Computed values

crystal, theory, log10 k_fwd (s⁻¹) at 200 °C, log10 k_fwd (s⁻¹) at 300 °C, log10 k_fwd (s⁻¹) at 400 °C, "log10 of the site-normalized backward rate constant in s⁻¹ at unit coverages, 300 °C"
the reaction NO* → N* + O* on Al/Ni-terminated NiAl(110), harmonic transition-state theory on RPBE//rev-vdW-DF2, 9.2, 9.8, 10.2, -11.3